Calculated properties

LAK on r2SCAN geometries gives an O atom (bonded to 3 In and 1 Zn; 2.61 Å from the defect) at an O vacancy (charge 0; the missing O was bonded to 2 In and 1 Ga; nearest metals In at 1.5 Å, Ga at 1.7 Å, In at 2.5 Å, Zn at 3.2 Å and In at 3.5 Å) in a-InGaZnO₄ (low density, 5.53 g/cc) (remark: such values missed their lab check; a learned potential made the glass; the sign means little, as η is near 1) a ¹⁷O quadrupolar coupling constant C_Q of 2.90 MHz.